Computed values

We ran r2SCAN on Li1 O4 V3 (space group P-1) (species: Li) and found that its ΔE for Li(s) release is 1.56 eV per Li atom and its first-stage gravimetric lithium release capacity is 3.1 %.